the aqueous half-reaction [Mn(NH3)4(H2O)2]³⁺ + e⁻ ⇌ [Mn(NH3)4(H2O)2]²⁺ was studied in r²SCAN-D4/SMD//B3LYP-D4 with 12 explicit outer waters (remark: the method's mean absolute error on like measurements is 0.30 V), where its standard reduction potential vs SHE equals 0.47 V. Within ωB97M-V/SMD//B3LYP-D4 with no outer waters and a literature proton hydration energy, the aqueous half-reaction [Ru(CH3N5)(OH)(H2O)4]²⁺ + e⁻ ⇌ [Ru(CH2N5)(H2O)5]⁺ (ligand, in any protonation state: 5-aminotetrazolate) (remark: this method missed its lab check; the method's mean absolute error on like measurements is 0.49 V) is found to have a standard reduction potential vs SHE of 0.57 V. the aqueous half-reaction [MoO(OH)3(H2O)] + H2O + e⁻ ⇌ [Mo(OH)5(H2O)]⁻ was studied in ωB97M-V/SMD//B3LYP-D4 with 12 explicit outer waters (remark: the method's mean absolute error on like measurements is 0.19 V), where its standard reduction potential vs SHE equals -0.64 V. the aqueous half-reaction [AuCl(H2O)3]²⁺ + 2 e⁻ ⇌ [AuCl(H2O)] + 2 H2O was studied in ωB97M-V/SMD//B3LYP-D4 with 12 explicit outer waters plus a DLPNO-CCSD(T) correction found without them (remark: the method's mean absolute error on like measurements is 0.09 V), where its standard reduction potential vs SHE equals 1.43 V. Within ωB97M-V/C-PCM//B3LYP-D4 with no outer waters and a literature proton hydration energy, the aqueous half-reaction [MoCl4(H2O)2] + e⁻ ⇌ [MoCl4(H2O)2]⁻ (remark: the same calculation in ωB97M-V/SMD missed its lab check) is found to have a standard reduction potential vs SHE of 1.25 V. Within r²SCAN-D4/SMD//B3LYP-D4 with no outer waters and a literature proton hydration energy, the half-reaction [Ru(C₆H₄O₂)(H₂O)₄]⁺(aq) + e⁻ → [Ru(C₆H₄O₂)(H₂O)₄](aq) (ligand, in any protonation state: catecholate) (remark: the same calculation in ωB97M-V/SMD missed its lab check; the method's mean absolute error on like measurements is 0.26 V) is found to have a standard reduction potential vs SHE of -0.78 V. Within ωB97M-V/C-PCM//B3LYP-D4 with no outer waters, the aqueous half-reaction [RuO2(OH)(H2O)2]⁺ + H2O + 2 H⁺ + 2 e⁻ ⇌ [Ru(OH)3(H2O)3]⁺ (remark: the same calculation in ωB97M-V/SMD missed its lab check; a closed shell was kept, though an open one is lower) is found to have a standard reduction potential vs SHE of 1.49 V. Within PBE0-D3(BJ)/SMD//B3LYP-D4 with no outer waters and a literature proton hydration energy, the aqueous half-reaction [Cu(NO3)(H2O)5]⁺ + e⁻ ⇌ [Cu(NO3)(H2O)3] + 2 H2O (ligand, in any protonation state: nitrate) (remark: the same calculation in ωB97M-V/SMD missed its lab check; the method's mean absolute error on like measurements is 0.38 V) is found to have a standard reduction potential vs SHE of 0.48 V. Within PBE0-D3(BJ)/SMD//B3LYP-D4 with 12 explicit outer waters, the aqueous half-reaction [Cr(OH)2(H2O)4]⁺ + e⁻ ⇌ [Cr(OH)2(H2O)2] + 2 H2O (remark: the method's mean absolute error on like measurements is 0.19 V) is found to have a standard reduction potential vs SHE of -0.70 V. Within PBE0-D3(BJ)/SMD//B3LYP-D4 with 12 explicit outer waters, the aqueous half-reaction [MoOF5]²⁻ + H⁺ + e⁻ ⇌ [MoF5(OH)]²⁻ (remark: the method's mean absolute error on like measurements is 0.19 V) is found to have a standard reduction potential vs SHE of -0.21 V. Within ωB97M-V/SMD//B3LYP-D4 with 12 explicit outer waters, the aqueous half-reaction [CuO(H2O)4]⁺ + e⁻ ⇌ [Cu(OH)2(H2O)3] (remark: the method's mean absolute error on like measurements is 0.19 V) is found to have a standard reduction potential vs SHE of 1.99 V. Within ωB97M-V/SMD//B3LYP-D4 with no outer waters, the aqueous half-reaction [Pt(OH)4(H2O)2] + 2 H⁺ + 2 e⁻ ⇌ [Pt(OH)2(H2O)2] + 2 H2O (remark: this method missed its lab check; the method's mean absolute error on like measurements is 0.49 V) is found to have a standard reduction potential vs SHE of 1.05 V.